DFT results

| formula | symmetry | theory | result |
|---|---|---|---|
| V8C2N | C2/m | r²SCAN | number of electrons in occupied 3d states per V atom 3.8; DOS-weighted average of E − EF over occupied V 3d states -2.08 eV; number of electrons in occupied 2p states per C atom 3.4; DOS-weighted average of E − EF over occupied C 2p states -4.45 eV; number of electrons in occupied 2p states per N atom 4.1; DOS-weighted average of E − EF over occupied N 2p states -6.34 eV |
| Y7FeBr12 | P-1 | r2SCAN+rVV10 | nearest-neighbour Y–Fe distance 2.51 angstrom; nearest-neighbour Y–Br distance 2.81 angstrom |
| YTa2Ru2 | I4/mmm | r²SCAN | average interband ε₂ between 800 and 2500 nm 32 |
| KSO3Cl | P-3m1 | r2SCAN shifted to the HSE06 gap | static index of refraction (electronic only) 1.55; optical dielectric constant 2.39; n(589 nm) 1.56; Δn(λ → ∞) 0.091; Δn(589 nm) 0.100; Abbe number (νd) 56 |